1. ZnHfO3 (space group R3c): DFT (r2SCAN) (remark: doubtful) mean Zn–neighbor distance (3 nearest neighbors) 1.995 Å
2. gray As (space group R-3m): DFT (LDA) incompressibility 64 GPa [experiment: bulk modulus = 59 GPa]
3. ordered GaP0.5As0.5(11-20) (space group P3m1), 5.9 Å film: DFT (PBEsol) (remark: doubtful: it includes the strain energy of another functional's geometry) specific surface energy 0.7 J/m^2
4. Pt6Ag5Au (space group I4/mmm): EAM (force field) Hill-averaged shear modulus GH 45.46 GPa, VRH Young's modulus 124.4 GPa, highest phonon frequency at q = 0 for the cell used in the calculation 184.0 cm^-1, ΔH_mix relative to PtAu (P4/mmm) and PtAg (P4/mmm) 3.875 meV atom⁻¹